Calculated properties

vdW-DF-C09 predicts that SrHgCl3 in R3c has a formation energy per atom of -1.80 eV/atom.
PBE predicts that Sc2InB2N5 in R-3m (remark: doubtful: it includes the strain energy of another functional's geometry) has a formation energy per atom of -0.01 eV/atom.
PBE predicts that fluorite-type PtGa2 has a formation energy per atom of -0.57 eV/atom.
MACE-MPA-0 (machine-learned potential) predicts that K3NbO8 in I-42m has a formation energy per atom of -1.55 eV/atom.